Computed values

Formula & Space group & Theory & Hill-averaged shear modulus G_H [GPa] & E_Hill [GPa] & Single-crystal elastic constant C11 [GPa] & Single-crystal elastic constant C12 [GPa] & Single-crystal elastic constant C13 [GPa] & Single-crystal elastic constant C33 [GPa] \\
\hline
LiZn2GaSe4 & I-42m & MACE-MPA-0 (machine-learned potential) & 22.45 & 57.99 & 62.90 & 34.97 & 38.69 & 67.76 \\